Compound; Space group; System; Theory; Minimum principal value of the onsite force-constant tensor Φii of the fluorine atom [eV/Å²]; on-site force constant of F along the intermediate principal axis [eV/Å²]; on-site force constant of F along the stiffest direction [eV/Å²]
wurtzite GaN; P63mc; point defect F_i, net charge -1 e; HSE06 hybrid DFT; 11.9; 15.8; 15.8